Calculated properties

[PBE0-D3(BJ) on r2SCAN+rVV10 geometries] a-SiOCN (11 at.% H, Si40O40N18C10H14 supercell), reaction Si-O + NH3 → Si-NH2 + H-O of one molecule with one Si-O bond, one bond chosen as representative, 1.62 Å long, coordination 3 O + 1 N at the attacked Si and 2 Si at the leaving O, angle at that O 120° (remark: the glass is a bond-switching model): calculated Γ-point band gap of the cell before the molecule is introduced = 6.67 eV, calculated E_g (supercell, Γ, pre-reaction complex) = 6.63 eV
[PBE0-D3(BJ) on r2SCAN+rVV10 geometries] borophosphosilicate glass with three B and two P to 14 Si (modelled as Si28B6P4O75), reaction B-O + H2 → B-H + H-O of one molecule with one B-O bond, at one 1.35 Å bond picked as typical, with the attacked B bonded to 3 O, and the leaving O to 1 B and 1 Si at an angle of 149° to the bond (remark: the glass is a bond-switching model; the attacked bond doesn't fully break): calculated transition-state band gap at Γ = 7.74 eV, calculated zone-center band gap of the reacted supercell = 7.57 eV
[PBE0-D3(BJ) on r2SCAN+rVV10 geometries] glassy HfSiO4, reaction Hf-O + H2O → Hf-OH + H-O of one molecule with one Hf-O bond, one representative site: d(Hf–O) = 1.98 Å, ∠Hf–O–Si = 134°, attacked Hf neighbors 6 O, leaving O neighbors 1 Si + 1 Hf (remark: a learned potential made the glass): calculated Γ-point band gap of the cell before the molecule is introduced = 6.72 eV, calculated E_g (supercell, Γ, pre-reaction complex) = 6.79 eV
[PBE0-D3(BJ) on r2SCAN+rVV10 geometries] amorphous ZrSiO4, reaction Zr-O + H2O → Zr-OH + H-O of one molecule with one Zr-O bond, at one 2.07 Å bond picked for a low transition state, with the attacked Zr bonded to 5 O, and the leaving O to 3 Zr at angles of 99° and 155° to the bond (remark: a learned potential made the glass; the attacked bond doesn't fully break): calculated transition-state band gap at Γ = 6.25 eV, calculated zone-center band gap of the reacted supercell = 6.17 eV
[PBE0-D3(BJ) on r2SCAN+rVV10 geometries] amorphous SiCN:H dielectric whose H atomic fraction is 39% (represented by Si36N22C28H54), reaction Si-N + H2O → Si-OH + H-N of one molecule with one Si-N bond, for cleavage of one typical 1.72 Å bond between the attacked Si center with 3 N and 1 C ligands and a leaving N shared by 1 H and 2 Si at 118 and 128 degrees to that bond (remark: the glass is a bond-switching model; leaves out any barrier to the bond's final parting): calculated transition-state band gap at Γ = 5.26 eV
[PBE0-D3(BJ) on r2SCAN+rVV10 geometries] glassy CaMgSi2O6, reaction Si-O + H2O → Si-OH + H-O of one molecule with one Si-O bond, at one typical 1.68 Å bond of the attacked SiO4 unit, leaving O shared by 2 Si and 1 Ca, its other bonds at 89° and 124° to this one (remark: a learned potential made the glass): calculated Γ-point band gap of the cell before the molecule is introduced = 6.59 eV, calculated E_g (supercell, Γ, pre-reaction complex) = 6.61 eV, calculated transition-state band gap at Γ = 6.48 eV, calculated zone-center band gap of the reacted supercell = 6.53 eV
[r2SCAN+rVV10] amorphous hydrogenated silicon nitride (SiN:H) with 20 atomic percent hydrogen (simulation cell Si44N62H26), reaction Si-N + CH3OH → Si-OCH3 + H-N of one molecule with one Si-N bond, at a typical 1.76 Å bond making Si–N–Si angles of 120° and 122°, target Si bonded to 4 N, leaving N to 3 Si (remark: the glass is a bond-switching model; the highest of 2 saddles; the attacked bond doesn't fully break; a higher saddle may lie on the way): calculated transition-state band gap at Γ = 4.34 eV
[PBE0-D3(BJ) on r2SCAN+rVV10 geometries] glassy Al2SiO5, reaction Si-O + HF → Si-F + H-O of one molecule with one Si-O bond, one site selected for a low-lying product, d(Si–O) = 1.61 Å, ∠Si–O–Al = 155°, attacked Si with 4 O neighbors, leaving O with 1 Si and 1 Al (remark: a learned potential made the glass; the molecule splits at another bond first): calculated zone-center band gap of the reacted supercell = 6.17 eV
[PBE0-D3(BJ) on r2SCAN+rVV10 geometries] Si-rich a-SiN:H with 13 at.% H (Si52N56H16 model), reaction Si-H + H2O → Si-OH + H2 of one molecule with one Si-H bond, at one 1.49 Å bond picked for a low transition state and for a low product, with the attacked Si bonded to 2 H and 2 N, and the leaving H to 1 Si (remark: the glass is a bond-switching model): calculated Γ-point band gap of the cell before the molecule is introduced = 3.99 eV, calculated E_g (supercell, Γ, pre-reaction complex) = 3.96 eV, calculated transition-state band gap at Γ = 4.03 eV, calculated zone-center band gap of the reacted supercell = 3.99 eV
[PBE0-D3(BJ) on r2SCAN+rVV10 geometries] OSG (SiCOH) with one methyl group per Si atom (modeled as Si22C22O33H66), reaction Si-CH3 + H2O → Si-OH + CH4 of one molecule with one Si-CH3 bond, scission of one 1.85 Å bond chosen for its low-lying transition state, with 2 O and 2 C around the attacked silicon and 3 H and 1 Si around the leaving carbon, whose other bonds lie 111°, 111° and 113° from it (remark: the glass is a bond-switching model): calculated Γ-point band gap of the cell before the molecule is introduced = 7.66 eV, calculated E_g (supercell, Γ, pre-reaction complex) = 7.65 eV, calculated transition-state band gap at Γ = 7.31 eV, calculated zone-center band gap of the reacted supercell = 7.71 eV
[PBE0-D3(BJ) on r2SCAN+rVV10 geometries] amorphous porous organosilicate (SiCOH) with a 2:3 molar ratio of methyl groups to silicon (Si27C18O45H54 structural model), reaction Si-O + HCl → Si-Cl + H-O of one molecule with one Si-O bond, one bond chosen as representative, 1.62 Å long, coordination 3 O + 1 C at the attacked Si and 2 Si at the leaving O, angle at that O 150° (remark: the glass is a bond-switching model): calculated Γ-point band gap of the cell before the molecule is introduced = 7.70 eV, calculated E_g (supercell, Γ, pre-reaction complex) = 7.74 eV, calculated transition-state band gap at Γ = 6.95 eV, calculated zone-center band gap of the reacted supercell = 7.69 eV
[PBE0-D3(BJ) on r2SCAN+rVV10 geometries] glassy GeO2, reaction Ge-O + H2 → Ge-H + H-O of one molecule with one Ge-O bond, one bond chosen as representative, 1.75 Å long, coordination 4 O at the attacked Ge and 2 Ge at the leaving O, angle at that O 132° (remark: a learned potential made the glass; reducing the cations instead may be far more favourable): calculated transition-state band gap at Γ = 5.16 eV, calculated zone-center band gap of the reacted supercell = 5.48 eV
[r2SCAN+rVV10] amorphous SiC:H dielectric whose H atomic fraction is 42% (represented by Si40C44H60), reaction Si-H + H2 → Si-H + H2 of one molecule with one Si-H bond, attack at Si bearing 1 H and 3 C, leaving H attached to 1 Si, at one 1.49 Å bond selected for a low-energy TS (remark: the glass is a bond-switching model): calculated Γ-point band gap of the cell before the molecule is introduced = 3.07 eV, calculated E_g (supercell, Γ, pre-reaction complex) = 3.07 eV, calculated transition-state band gap at Γ = 3.07 eV, calculated zone-center band gap of the reacted supercell = 3.07 eV
[PBE0-D3(BJ) on r2SCAN+rVV10 geometries] amorphous SiO2, reaction Si-O + CH3OH → Si-OCH3 + H-O of one molecule with one Si-O bond, at one 1.63 Å bond picked for a low transition state, with the attacked Si bonded to 4 O, and the leaving O to 2 Si at an angle of 125° to the bond (remark: a learned potential made the glass): calculated Γ-point band gap of the cell before the molecule is introduced = 8.24 eV, calculated E_g (supercell, Γ, pre-reaction complex) = 8.04 eV, calculated transition-state band gap at Γ = 8.02 eV, calculated zone-center band gap of the reacted supercell = 8.07 eV
[PBE0-D3(BJ) on r2SCAN+rVV10 geometries] glassy Na2Si2O5, reaction Na-O + H2O → Na-OH + H-O of one molecule with one Na-O bond, at one typical 2.33 Å bond of the attacked NaO5 unit, leaving-group O attached to 1 Si and 3 Na, its other bonds at 94°, 101° and 113° to this one (remark: a learned potential made the glass; the attacked bond doesn't fully break): calculated transition-state band gap at Γ = 5.15 eV, calculated zone-center band gap of the reacted supercell = 4.89 eV
[PBE0-D3(BJ) on r2SCAN+rVV10 geometries] glassy Si3N4, reaction Si-N + HF → Si-F + H-N of one molecule with one Si-N bond, at a typical 1.75 Å bond making Si–N–Si angles of 113° and 123°, target Si bonded to 4 N, leaving N to 3 Si (remark: a learned potential made the glass; the molecule splits at another bond first; the attacked bond doesn't fully break): calculated zone-center band gap of the reacted supercell = 5.13 eV
[PBE0-D3(BJ) on r2SCAN+rVV10 geometries] amorphous AlN, reaction Al-N + H2O → Al-OH + H-N of one molecule with one Al-N bond, at one 1.86 Å bond picked for a low transition state, with the attacked Al bonded to 4 N, and the leaving N to 4 Al at angles of 86°, 107° and 162° to the bond (remark: a learned potential made the glass; the molecule falls apart with no barrier; the attacked bond doesn't fully break): calculated zone-center band gap of the reacted supercell = 4.29 eV
[PBE0-D3(BJ) on r2SCAN+rVV10 geometries] amorphous silicon oxyfluoride (SiOF) whose F atomic fraction is 7% (represented by Si36F8O68), reaction Si-O + H2 → Si-H + H-O of one molecule with one Si-O bond, one bond chosen as representative, 1.62 Å long, coordination 4 O at the attacked Si and 2 Si at the leaving O, angle at that O 128° (remark: the glass is a bond-switching model): calculated Γ-point band gap of the cell before the molecule is introduced = 8.47 eV, calculated E_g (supercell, Γ, pre-reaction complex) = 8.52 eV, calculated zone-center band gap of the reacted supercell = 8.10 eV
[PBE0-D3(BJ) on r2SCAN+rVV10 geometries] a-SiBCN (8 at.% H, Si28B24N54C8H10 supercell), reaction Si-N + NH3 → Si-NH2 + H-N of one molecule with one Si-N bond, one representative 1.67 Å bond, attacked Si coordinated by 3 N and 1 C, leaving N by 3 Si at 124° and 140° to that bond (remark: the glass is a bond-switching model; this glass's gap and easiest reactions may be those of defects; the attacked bond doesn't fully break): calculated transition-state band gap at Γ = 3.89 eV, calculated zone-center band gap of the reacted supercell = 3.88 eV
[PBE0-D3(BJ) on r2SCAN+rVV10 geometries] glassy In2O3, reaction In-O + H2O → In-OH + H-O of one molecule with one In-O bond, at one representative 2.23 Å In–O bond, attacked In coordinated by 6 O, leaving O by 4 In at 101°, 103° and 114° to that bond (remark: a learned potential made the glass): calculated Γ-point band gap of the cell before the molecule is introduced = 2.91 eV, calculated E_g (supercell, Γ, pre-reaction complex) = 2.98 eV, calculated transition-state band gap at Γ = 2.86 eV, calculated zone-center band gap of the reacted supercell = 2.83 eV
[PBE0-D3(BJ) on r2SCAN+rVV10 geometries] glassy Zr2Al2O7, reaction Al-O + H2O → Al-OH + H-O of one molecule with one Al-O bond, at one typical 1.81 Å bond of the attacked AlO5 unit, leaving O shared by 1 Al and 2 Zr, its other bonds at 112° and 133° to this one (remark: a learned potential made the glass): calculated Γ-point band gap of the cell before the molecule is introduced = 5.81 eV, calculated E_g (supercell, Γ, pre-reaction complex) = 5.92 eV
[PBE0-D3(BJ) on r2SCAN+rVV10 geometries] amorphous SiCN:H dielectric whose H atomic fraction is 21% (represented by Si46N32C26H28), reaction Si-H + H2O → Si-OH + H2 of one molecule with one Si-H bond, one typical bond, r(Si–H) = 1.49 Å, CN(attacked Si) = 1 H + 1 N + 2 C, CN(leaving H) = 1 Si (remark: the glass is a bond-switching model; this glass's gap and easiest reactions may be those of defects): calculated Γ-point band gap of the cell before the molecule is introduced = 4.64 eV, calculated E_g (supercell, Γ, pre-reaction complex) = 4.71 eV, calculated transition-state band gap at Γ = 4.54 eV, calculated zone-center band gap of the reacted supercell = 4.88 eV
[r2SCAN+rVV10] glassy TiO2, reaction Ti-O + HF → Ti-F + H-O of one molecule with one Ti-O bond, at a typical 1.92 Å bond making Ti–O–Ti angles of 97° and 155°, target Ti bonded to 6 O, leaving O to 3 Ti (remark: a learned potential made the glass): calculated Γ-point band gap of the cell before the molecule is introduced = 3.00 eV
[PBE0-D3(BJ) on r2SCAN+rVV10 geometries] amorphous Hf2Si2O5N2, reaction Hf-O + H2O → Hf-OH + H-O of one molecule with one Hf-O bond, at one 1.96 Å bond picked for a low product, with the attacked Hf bonded to 6 O, and the leaving O to 2 Hf at an angle of 147° to the bond (remark: a learned potential made the glass): calculated Γ-point band gap of the cell before the molecule is introduced = 4.85 eV, calculated E_g (supercell, Γ, pre-reaction complex) = 4.91 eV